First-principles data

Sr4TiGeO8 (Cmmm) by LAK (remark: doubtful) → conduction-band effective mass 1.86 m_e